Simulation summary

1. AcInS2 (space group P21/m): MN15-L orientationally averaged effective hole mass (harmonic average) 0.873 m₀
2. rocksalt lithium chloride: WC (remark: doubtful) orientationally averaged effective hole mass (harmonic average) 1.109 m₀
3. tetragonal MgAl2Se4 (space group #121): r2SCAN+D3(BJ) orientationally averaged effective hole mass (harmonic average) 0.991 m₀, total-energy difference E − E_P-42m 0.03 meV/atom
4. Ba2SrCaTa2O9 (space group P-3m1): r²SCAN (remark: doubtful) orientationally averaged effective hole mass (harmonic average) 1.470 m₀
5. tetragonal Cs2Mg2PAs (space group #99): r²SCAN (remark: doubtful) orientationally averaged effective hole mass (harmonic average) 0.825 m₀
6. orthorhombic YLu2TaO7 (space group #63): r²SCAN orientationally averaged effective hole mass (harmonic average) 1.626 m₀
7. tetragonal AuZn2AlTe4 (space group #121): DFT-LDA orientationally averaged effective hole mass (harmonic average) 0.151 m₀
8. monoclinic AsSI (arsenic sulfoiodide) (space group #11): r2SCAN+D3(BJ) orientationally averaged effective hole mass (harmonic average) 0.659 m₀
9. tetragonal FrLiHgS2 (space group #119): PBEsol+SOC orientationally averaged effective hole mass (harmonic average) 0.465 m₀
10. monoclinic Y2ScAu3O6 (space group #12): vdW-DF2 (remark: doubtful) orientationally averaged effective hole mass (harmonic average) 0.536 m₀
11. rhombohedral InAl3As2Sb2 (space group #160): r²SCAN orientationally averaged effective hole mass (harmonic average) 0.198 m₀
12. trigonal SrLi2S2 (space group #164): r2SCAN+rVV10 orientationally averaged effective hole mass (harmonic average) 0.662 m₀
13. rhombohedral LaYLuAlO6 (space group #146): r2SCAN+D3(BJ) (remark: doubtful) orientationally averaged effective hole mass (harmonic average) 1.717 m₀
14. triclinic CaVBr5Cl (space group #1): r2SCAN+rVV10 orientationally averaged effective hole mass (harmonic average) 5.096 m₀, maximum spin magnetic moment on a single atom 1.070 Bohr magnetons
15. La5LuBi2O6 (space group Cm): r²SCAN orientationally averaged effective hole mass (harmonic average) 0.367 m₀, highest Γ-point phonon frequency of the simulation cell 487.9 cm⁻¹, enthalpy of mixing ΔH_mix from the C2/m end members La3BiO3 and Lu3BiO3 43.72 meV/atom
16. hexagonal HfSiC2 (space group #186): WC orientationally averaged effective hole mass (harmonic average) 0.378 m₀
17. Cd2ZnO3 (space group Cc): r²SCAN (remark: doubtful: the gap is so narrow that the bands may be inverted) orientationally averaged effective hole mass (harmonic average) 0.170 m₀
18. rhombohedral LuGaAl2Se6 (space group #160): r2SCAN+D3(BJ)-ATM orientationally averaged effective hole mass (harmonic average) 0.528 m₀
19. rhombohedral MgZn3STe3 (space group #160): GGA-PBEsol orientationally averaged effective hole mass (harmonic average) 0.248 m₀, modulus of rigidity (Hill average) 21.19 GPa, E_Hill 55.73 GPa, c11 80.21 GPa, c12 32.16 GPa
20. monoclinic KYSeS (space group #12): GGA-PBEsol (remark: doubtful: it relaxed to a cell whose proportions differ from the given one's by over 8%) orientationally averaged effective hole mass (harmonic average) 0.469 m₀, modulus of rigidity (Hill average) 23.68 GPa, E_Hill 59.61 GPa, highest Γ-point phonon frequency of the simulation cell 252.8 cm⁻¹, enthalpy of mixing ΔH_mix from the P-3m1 end members KYS2 and KYSe2 6.183 meV/atom, ν (Hill average) 0.258
21. monoclinic KTlS (space group #11): GGA-PBEsol orientationally averaged effective hole mass (harmonic average) 0.875 m₀, modulus of rigidity (Hill average) 9.67 GPa, E_Hill 24.78 GPa, ν (Hill average) 0.282, aggregate compressional wave velocity V_P 2.526 km s⁻¹
22. rhombohedral In3Al4As7 (space group #160): GGA-PBEsol orientationally averaged effective hole mass (harmonic average) 0.127 m₀, modulus of rigidity (Hill average) 33.06 GPa, E_Hill 84.66 GPa, c11 114.4 GPa, c12 41.98 GPa
23. rhombohedral CdIn2SiO6 (space group #146): rMS-RPBEl (remark: doubtful) orientationally averaged effective hole mass (harmonic average) 1.631 m₀
24. monoclinic MgPSe2Br (space group #12): GGA-PBEsol orientationally averaged effective hole mass (harmonic average) 0.742 m₀, modulus of rigidity (Hill average) 18.21 GPa, E_Hill 44.54 GPa, ν (Hill average) 0.223, aggregate compressional wave velocity V_P 3.513 km s⁻¹
25. trigonal CaSn2S3 (space group #164): r²SCAN orientationally averaged effective hole mass (harmonic average) 0.207 m₀
26. trigonal In5AlP4As2 (space group #156): TASK orientationally averaged effective hole mass (harmonic average) 0.232 m₀
27. trigonal Be2CdZnS4 (space group #156): GGA-PBEsol orientationally averaged effective hole mass (harmonic average) 0.597 m₀, modulus of rigidity (Hill average) 34.73 GPa, E_Hill 90.68 GPa, c11 117.7 GPa, c12 50.69 GPa
28. Ba2HfS2Te2 (space group I4/mmm): MGGAC orientationally averaged effective hole mass (harmonic average) 0.396 m₀
29. monoclinic Na2YScTe4 (space group #10): r²SCAN orientationally averaged effective hole mass (harmonic average) 0.337 m₀, highest Γ-point phonon frequency of the simulation cell 225.8 cm⁻¹
30. monoclinic La4Se3SPo2 (space group #8): r²SCAN orientationally averaged effective hole mass (harmonic average) 0.453 m₀, modulus of rigidity (Hill average) 19.61 GPa, E_Hill 52.01 GPa, highest Γ-point phonon frequency of the simulation cell 231.2 cm⁻¹, enthalpy of mixing ΔH_mix from the P-3m1 end members La2S2Po and La2Se2Po 5.714 meV/atom, ν (Hill average) 0.326
31. Ba2TlInBr5Cl (space group P1): r²SCAN (remark: doubtful) orientationally averaged effective hole mass (harmonic average) 2.149 m₀
32. monoclinic Mg2Zn4S2Te3Se (space group #5): MGGAC orientationally averaged effective hole mass (harmonic average) 0.445 m₀